Computed values

crystal; symmetry; system; theory; remark; result
orthorhombic Al₄B₃P₇; Imm2; cell parameters taken from Al₄B₃As₇; TASK; -; hole mass (harmonic mean over directions) 0.304 m_e
Na3PSe4; Pmn21; -; MS0; doubtful; hole mass (harmonic mean over directions) 2.227 m_e
monoclinic SnF₄; C2/c; -; r2SCAN+rVV10; -; hole mass (harmonic mean over directions) 1.664 m_e
C6H16O14; P-1; -; rVV10; -; hole mass (harmonic mean over directions) 1.851 m_e
triclinic C₁₀H₈N₂S; P1̄; external pressure of 4.5 GPa; rVV10; -; hole mass (harmonic mean over directions) 2.683 m_e
cubic V₂Si₂O₇; Fd3̄m; -; r²SCAN; -; "hole mass (harmonic mean over directions) 2.868 m_e; largest spin moment on one atom 1.913 μB"
Cs2CaPbBr6; Fm-3m; -; r²SCAN; -; hole mass (harmonic mean over directions) 1.184 m_e
tetragonal In₂B₃N₅; I4̄m2; -; TASK; doubtful; hole mass (harmonic mean over directions) 0.525 m_e